DFT results

| Formula | Case | Theory | Remark | Result |
|---|---|---|---|---|
| β-Si3N4(0001) with 6.0 OH and 6.0 NH per nm² | reaction O-H* + Mo(MeCp)(CO)2(NO) → O-Mo(CO)2(NO)* + MeCpH (Mo(MeCp)(CO)2(NO) = dicarbonyl(methylcyclopentadienyl)(nitrosyl)molybdenum), 1.50 nm² cell | HSE06-D3(BJ)//r2SCAN+rVV10 | r2SCAN+rVV10 missed its lab check on barriers; a higher saddle may lie on the way; an unconfirmed saddle; the slab has a lower form | activation barrier (from the adsorbed state) 1.60 eV; transition-state energy (relative to the separated reactants) 0.77 eV |
| H2O on aminated monoclinic HfO2(001) bearing 3.8 nm⁻² bridging NH2 and 3.8 nm⁻² bridging OH | 0.95 intact molecules per nm² | r2SCAN+rVV10 | the surface is metastable, as it has a lower form; at best metastable, as a reacted form is lower in r2SCAN+rVV10 | net Bader charge on the adsorbate 0.01 e; vacuum level shift on adsorption -0.41 eV |